GFN1-xTB (tight binding) run on Ni3Si (Pm-3m), +3.6% biaxial strain in the (111) plane finished: cell volume per atom = 13.1 Å3/atom
DFT (PBEsol) run on In2PtLi (Fm-3m) (remark: without LO-TO splitting) finished: maximum zone-center phonon frequency (no LO-TO splitting) = 314 cm^-1
DFT (PBE) run on NbZr2SiO8 (Cmmm) finished: calculated density = 5.196 g/cm^3, average nearest-neighbour interatomic distance = 1.918 angstrom, unit-cell edge length a = 6.635 angstrom, b = 6.658 angstrom, lattice constant c = 6.242 angstrom, Nb-site bond length averaged over the 6 nearest neighbours = 2.067 angstrom
DFT (PBE) run on Ni4GeSi3 (R3) finished: cell volume per atom = 12.0 Å3/atom